1. amorphous SiO2 with 4.1 Si-CH3 per nm², reaction RuO4 → RuO4* (with its Ru=O added across a bond of the surface's Si, which opens), 1.45 nm² cell: optB88-vdW//r²SCAN+rVV10 (remark: r2SCAN+rVV10 missed its lab check on barriers; may include the release of crowding strain; one patch of a glass that a learned potential made; the slab may have a lower form) transition-state energy (relative to the separated reactants) 1.24 eV
2. [Ga(HO₂)(H₂O)₅]²⁺ dissolved in water, octahedral, singlet, ligand bound by 1 O, protonated at O; ligand, in any protonation state: peroxide: ωB97M-V/SMD//B3LYP-D4 with no outer waters HOMO energy -10.285 eV, LUMO energy (may be a diffuse state) 0.216 eV, continuum solvation energy -998.5 kJ/mol, dipole moment (about the center of mass) 9.33 D
3. dissociative electron capture by Ru(CO)(PF₃) in the gas phase giving Ru(CO) + PF₃⁻: ωB97M-V//ωB97X-D3(BJ) (remark: not checked against measurements; unsure, as CCSD(T) disagrees; a ground state's spin is unsure) thermochemical threshold energy at 0 K 1.87 eV
4. gaseous GeCp2⁻, doublet, rearranged, anion of: bis(cyclopentadienyl)germanium: ωB97X-D3(BJ) shortest Ge-C distance 2.149 Å
5. Al(CH₃)₃ adsorbate on the NiAl(110) slab with mixed Al–Ni termination and a pre-existing Cl adlayer of 7.5 atoms/nm², periodic surface cell of 0.94 square nanometres: optB88-vdW//rev-vdW-DF2 (remark: the same calculation in rev-vdW-DF2 missed its lab check on clean surfaces; it binds differently on the clean surface) change in adsorption energy from the clean surface (positive if weaker) 0.22 eV
6. a Si dangling bond (backed by three C) with added H near the interface of SiO2 on the polar faces of 4H-SiC (model 3), 0.7 Å into the 4H-SiC from interface 1, the Si face, (0001), of 4H-SiC against SiO2: HSE06 (remark: one site in one model; a lower structure may be missing; this method missed its lab check) binding energy (positive if bound) relative to interstitial H 5.0 Å into the 4H-SiC (Fermi level at the VBM of 4H-SiC) 0.51 eV, binding energy (positive if bound) relative to interstitial H 5.0 Å into the 4H-SiC (Fermi level at mid-gap of 4H-SiC) 3.62 eV, binding energy (positive if bound) relative to interstitial H 5.0 Å into the 4H-SiC (Fermi level at the CBM of 4H-SiC) 2.35 eV
7. an isolated pair of neutral Ca and Kr atoms, lowest electronic state found: scalar-relativistic r²SCAN highest occupied orbital energy (1.2 Å apart) -3.27 eV, highest occupied orbital energy (1.3 Å apart) -3.46 eV, highest occupied orbital energy (1.4 Å apart) -3.31 eV, highest occupied orbital energy (1.5 Å apart) -3.19 eV, highest occupied orbital energy (1.6 Å apart) -3.14 eV, highest occupied orbital energy (1.8 Å apart) -3.13 eV
8. Si–Ge bond cleavage in SiH(OH)₂-GeH₃ (a cluster model of SiGe) by HF₂⁻ in aqueous solution, 3 extra explicit H2O, [etchant] = 1 M, associative pathway: ωB97M-V/SMD//B3LYP-D4 (remark: this method missed its lab check) Gibbs energy of the reactant complex relative to the separated reactants (25 °C) 11.6 kJ/mol, Gibbs energy of the first transition state relative to the separated reactants (Si-F forms, 25 °C) 45.6 kJ/mol, Gibbs energy of the first intermediate relative to the separated reactants (adduct, 25 °C) 22.0 kJ/mol, Gibbs energy of the second transition state relative to the separated reactants (Si-Ge breaks, 25 °C) 32.3 kJ/mol, Gibbs energy of the second intermediate relative to the separated reactants (with the bond broken and a new group on the center, 25 °C) 8.5 kJ/mol, Gibbs energy of the third transition state relative to the separated reactants (3 H transfers, 25 °C) 18.0 kJ/mol
9. cubic GaP (gallium phosphide) (F4̄3m, No. 216), (110) antiphase boundary, translated along the interface relative to the ideal geometry: PBEsol on r²SCAN geometries (remark: not checked against measurements) fault energy 501 mJ/m²
10. polar orthorhombic ZrO₂ (space group Pca2_1) with compensating V_O on 3.12% of O sites and Sr on 6.25% of cation sites, the dopants filling adjacent cation planes normal to the b axis in turn, zero external stress, Zr₃₀Sr₂O₆₂ periodic cell, one domain, index 1 for the long axis and 3 for the polar axis, pointing along P relative to fluorite: PBEsol (remark: not checked against measurements) elastic constant C44 77 GPa, elastic constant C55 65 GPa, elastic constant C66 95 GPa
11. 1H-WSe₂ monolayer, free-standing, with two side-by-side Se vacancies in the upper Se plane and one Al atom, at the top of the penetration barrier: r²SCAN+rVV10 height above the sheet's mid-plane -2.34 Å, Bader charge of Al 1.90 e, Hirshfeld moment of Al 0.29 μB, net spin moment 1 μB, shortest Al-Se distance 2.25 Å, shortest Al-W distance 2.60 Å
12. fcc Ba, r2SCAN-relaxed structure: PBEsol (remark: the lattice has imaginary phonons at 295 K in one or more functionals) mean Fermi velocity 2.97 ×10⁵ m/s
13. pseudomorphic Ag/c-TaN(100) with a clean substrate surface, 2 monolayers: r²SCAN+rVV10 (remark: a soft, vacancy-free slab, unlike the real crystal; the slab's layers can slide, which moves energies by 0.2 eV) work function 4.12 eV, shortest distance from the first layer to substrate N 2.36 Å, Bader charge per atom of the first layer 0.02 e, magnitude of the top layer's Hirshfeld spin moment per atom 0.00 μB, top layer's d-band centre relative to the Fermi level -4.22 eV
14. reactant complex of the gas-phase ligand exchange RuCp2 + AlCl3 → RuCpCl + AlCpCl2, singlet spin state: r²SCAN-D4//ωB97X-D3(BJ) (remark: not checked against measurements) enthalpy at 298 K relative to the separated reactants -64.0 kJ/mol
15. BCl₃ adsorbed on germanium (100)-(2×1) with one OH and one H on every dimer, the OH groups lined up on the same side of the row, coverage 0.78 per nm², reacted: split into BOHCl2 (with OH from the surface, unbound) and Cl (on Ge), 1 B-Cl bond opened: ωB97M-V//r²SCAN+rVV10 (remark: not checked against measurements; other products may be lower) reactive adsorption energy from the gas (negative if exothermic) -1.88 eV
16. adsorbate-free TiN(100), ordered monolayer of the thiol C2H6S (R-SH → RS* + ½ H2, R = ethyl), molecules packed at 3.2 per nm², 2 to a cell: BEEF-vdW on rev-vdW-DF2 geometries (remark: not checked against measurements) reaction energy per molecule (from the uncoated surface and the gas, negative if favourable) -0.95 eV, work function of the uncoated surface 3.14 eV